DFT results

We ran r²SCAN on orthorhombic Cs2Rh2NiS4 [Cmcm, no. 63] and found that its maximum site-projected spin moment is 0.752 Bohr magnetons and its energy relative to the ordered Fmmm structure is -9.114 meV/atom.
When monoclinic OsAlO4 [P21/c, no. 14] is calculated with HSE (remark: doubtful: a missing or small moment may come from starting with too little spin, or none), the maximum site-projected spin moment is 0.787 Bohr magnetons.
We ran HSE on trigonal BiMn2F9 [P-3m1, no. 164] and found that its maximum site-projected spin moment is 3.926 Bohr magnetons.
We ran optB86b-vdW+U+SOC on triclinic C10H2CuF12O4 [P-1, no. 2] and found that its maximum site-projected spin moment is 0.653 Bohr magnetons and its magnitude of the largest atomic orbital magnetic moment is 0.037 Bohr magnetons.
When trigonal Pu2O2Te [P-3m1, no. 164] is calculated with PBEsol+U+SOC, the maximum site-projected spin moment is 4.719 Bohr magnetons and the magnitude of the largest atomic orbital magnetic moment is 3.482 Bohr magnetons.
When rhombohedral NiAg2Cu4 [R3m, no. 160] is calculated with optPBE-vdW (remark: doubtful), the maximum site-projected spin moment is 0.000 Bohr magnetons.
We ran HSE on cubic Ba2UCrO6 [Fm-3m, no. 225] and found that its maximum site-projected spin moment is 2.416 Bohr magnetons.
We ran PBEsol+U on tetragonal PuO2 [I41/amd, no. 141] and found that its maximum site-projected spin moment is 4.207 Bohr magnetons.